DFT results

(0001) surface of β-Si₃N₄ terminated by NH₂ (6.0 nm⁻²) and NH (6.0 nm⁻²), etch step (*N)2(*NH)SiF + HCl(g) + NH3(g) → (*N)2SiClF···*NH2 + NH3(g) (HCl adding across the Si-N back bond (to *NH), with NH3 as the proton's relay), 1.50 nm² supercell; rev-vdW-DF2//r²SCAN+rVV10 (remark: r2SCAN+rVV10 missed its lab check on barriers; a higher saddle may lie on the way; the saddle covers only a later part of the step); activation energy relative to the start of the reaction path: 2.42 eV; energy of the transition state with respect to the infinitely separated reactants: 1.17 eV
anatase-type TiO₂ doped with 1 Ti-site V and 1 O-site N per 8 formula units, lowest-energy config. found, zero-stress cell, s.g. Cm, ideal-anatase axes a ≤ b, monodomain, const. strain, 0 K; DFT (LDA) (remark: the same calculation in r2SCAN+rVV10 missed its lab check); avg. static dielectric constant κ: 42.6; εs along a: 49.9; total (electronic + ionic) dielectric constant along b: 48.8; static dielectric constant along c: 29.0
non-crystalline In–Ga–Zn oxide with [In]:[Ga]:[Zn] = 3:1:1, O atom (bonded to 1 In, 2 Ga and 1 Zn; 3.78 Å from the defect) at an O vacancy (charge 0; the missing O was bonded to 2 In and 1 Zn; nearest metals In at 1.7 Å, Zn at 1.8 Å, In at 1.9 Å, In at 3.3 Å and Zn at 3.3 Å); DFT-r2SCAN (remark: such values missed their lab check; a learned potential made the glass; it may ionize in a larger cell; includes a lasting rearrangement of the glass); ¹⁷O quadrupolar coupling constant C_Q: -2.62 MHz; asymmetry ηQ of the quadrupole coupling tensor: 0.51
gas-phase ion-pair formation e⁻ + IrCp(C2Me2)(CO) → IrCp(C2Me2)⁻ + CO⁺ + e⁻, C2Me2: 2-butyne; B2GP-PLYP-D3(BJ)//ωB97X-D3(BJ) (remark: not checked against measurements); thermochemical reaction threshold ΔE(0 K): 15.36 eV
interstitial Fe inside the layer in free-standing monolayer 2H-WSe2; rev-vdW-DF2 (remark: the same atoms are lower as another defect; such values missed their lab check); (0/-) thermodynamic transition level above the valence band edge: 1.04 eV; (0/-) thermodynamic transition level below the conduction band edge: 0.56 eV; absolute (0/-1) transition level (vacuum level = 0): -4.28 eV
TiO₂ in its rutile form, (100) film strained 50% of the way to the lattice of RhO2, space group Pnn2; r²SCAN+rVV10 (remark: not checked against measurements); elastic strain energy relative to the stress-free state: 19.7 meV per formula unit; mean in-plane stress σ∥ (tension positive): 3.6 GPa; in-plane lattice-mismatch strain via basal parameter a (negative if compressive): -1.22 %; in-plane strain imposed via lattice parameter c (positive = tensile): 2.28 %
atomic Ru adsorbed on Ru(0001) precovered with 11.8 O per nm², 1.02 nm² cell; rev-vdW-DF2; net atoms-in-molecules (AIM) charge of the adsorbate: 0.77 e; work function shift upon adsorption: -0.52 eV; largest harmonic frequency of the adsorbed species: 264 1/cm
the gas-phase oxidative addition Ir(MeCp) + NH3 → IrH(MeCp)(NH2); r²SCAN-D4//ωB97X-D3(BJ) (remark: the same calculation in ωB97M-V missed its lab check on activation energies; strong spin-orbit coupling is left out); activation enthalpy ΔH‡ at 298 K for the singlet pathway from isolated reactants: -86.3 kJ/mol
Ni substituting for one Sc atom at a depth of 4.9 Å in Al/Sc-terminated Al₃Sc(111); RPBE on rescaled rev-vdW-DF2 geometries (remark: the same calculation in rev-vdW-DF2 missed its lab check on pure metals); ΔE_subst with ferromagnetic Ni(s) as source and Sc(s) as sink: 1.74 eV
zinc-blende GaAs (F-43m), interstitial N, charge -1, no free-carrier scattering, 1e20 defects/cm³; r²SCAN + T-matrix and Boltzmann transport (remark: this method missed its lab check on dopants that give free carriers; the defect's scattering is probably a little low; rough, as an atom is too loosely held to be harmonic); reduction in lattice thermal conductivity at 300 K: 58 %; excess thermal resistivity at 300 K: 32 m K/kW
bare Mo(110) surface, band of the in-plane vibration of H bonded to three Mo (mixed with the up-and-down vibration of H bonded to three Mo; 2 modes per cell) at the reacting site after the step EtSH → SEt* + H* (EtSH dissociates at a bond to H), 1.1 nm² supercell; r²SCAN+rVV10 (remark: not checked against measurements; the product may have lower forms); infrared intensity per cell for polarization perpendicular to the surface: 0.2 km/mol
gas-phase dissociation Pd(allyl)(NH2)⁻ → Pd(NH2) + allyl⁻; ωB97M-V//ωB97X-D3(BJ) (remark: not checked against measurements; unsure, as CCSD(T) disagrees); fragmentation energy at 0 K: 2.76 eV